First-principles data

Q: What does r2SCAN+rVV10 give for CHF$_3$ adsorbate on a fluorinated m-HfO$_2$($\bar{1}$11) slab, 18.3 F atoms/nm² (molecular adsorption, coverage 0.76 nm⁻²) (remark: not checked against measurements; the surface is metastable, as it has a lower form)?
A: The adsorption energy (negative if bound) is -0.43 eV.

Q: What does ωB97M-V/SMD//B3LYP-D4 give for the aqueous cleavage of the Si-Sb bond of SiH2(OH)-SbH2 (a cluster model of antimony-doped silicon) by OH⁻ (plus 3 explicit H2O, etchant conc. 1 M, proceeding associatively) (remark: this method missed its lab check)?
A: The Gibbs energy barrier at 25 °C (largest rise from the reactants or any minimum reached first) is 52.1 kJ/mol, the log10 of the Eyring rate per bond in s⁻¹ (25 °C, 1 mol/L of etchant) is 3.7 and the log10 of the second-order Eyring rate constant per bond in L mol⁻¹ s⁻¹ (25 °C, dilute limit) is 5.7.

Q: What does LAK ΔSCF on r2SCAN geometries give for an In atom (neighbours O at 2.09, 2.10, 2.14, 2.23, 2.26 and 2.51 Å; nearest metal Ga at 2.99 Å; 2.77 Å from the defect) at interstitial H (charge +1; as a hydroxyl; nearest metals Ga at 2.3 Å, Zn at 2.5 Å, Zn at 2.7 Å, In at 2.8 Å and In at 3.5 Å) in InGaZnO$_4$ (amorphous, quench rate = 270 K/ps) (remark: not checked against measurements; a learned potential made the glass; includes a lasting rearrangement of the glass; without the cell's charged background, about 0.2 eV higher per unit of positive charge)?
A: The core-level In 3d binding-energy shift (relative to its element's mean in the defect-free film) is 0.04 eV.

Q: What does r2SCAN-D4//ωB97X-D3(BJ) give for the reactant complex of the gas-phase oxidative addition Ir(MeCp) + HI → IrH(MeCp)I (S = 1) (remark: not checked against measurements; strong spin-orbit coupling is left out)?
A: The enthalpy at 298 K relative to the separated reactants is -123.5 kJ/mol.